| compound | system | functional | remark | G_ads (harmonic), 10 Pa, 200 °C [eV] | G_ads (harmonic), 10 Pa, 300 °C [eV] | G_ads (harmonic), 10 Pa, 400 °C [eV] |
|---|---|---|---|---|---|---|
| EtCpH(ads) on Mo(110) | EtCpH: 1-ethylcyclopentadiene | rev-vdW-DF2 | this method missed its lab check on binding energies | -1.21 | -0.91 | -0.61 |